Calculations on Pd6GeSi2 (P-62m) with r2SCAN meta-GGA yield a real dielectric function ε1(633 nm) of 5.8 and an imaginary part of the dielectric function at 633 nm of 22. Calculations on ScHfPt4Ga2 (P-6m2) with r2SCAN meta-GGA yield a mean atomic volume of 17.0 Å³/atom.